Computed values

## antipolar orthorhombic Pbca HfO2 with 1.56% uncompensated O vacancies on the O sites, Hf32O63 supercell in its lowest-energy orientation, clamped to the 0% biaxially strained (001) plane of the polar phase
DFT (PBEsol) results
remark: not checked against measurements
energy relative to the polar Pca21 film: -16.9 meV per formula unit

## antipolar orthorhombic Pbca Hf0.5Zr0.5O2 with 1.56% uncompensated O vacancies on the O sites, ε_xx = ε_yy = 0% referred to the polar phase's (111) plane, this phase's own lowest-energy orientation, one SQS realization, Hf16Zr16O63
HSE06 on r²SCAN+rVV10 geometries results
remark: not checked against measurements
energy relative to the polar Pca21 film: -11.8 meV per formula unit

## polar orthorhombic (Pca21) Hf0.5Zr0.5O2, ε_xx = ε_yy = +2% referred to the polar phase's (101) plane, this phase's own lowest-energy orientation, one SQS realization, Hf16Zr16O64
HSE06 on r²SCAN+rVV10 geometries results
remark: not checked against measurements
energy relative to the polar Pca21 film: 0.0 meV per formula unit

## Sc-doped antipolar orthorhombic Pbca HfO2 with 6.25% Sc on the cation sites and 1.56% charge-compensating O vacancies on the O sites, ε_xx = ε_yy = -2% referred to the polar phase's (111) plane, this phase's own lowest-energy orientation, one SQS realization, Hf30Sc2O63
HSE06 on r²SCAN+rVV10 geometries results
remark: not checked against measurements
energy relative to the polar Pca21 film: -20.7 meV per formula unit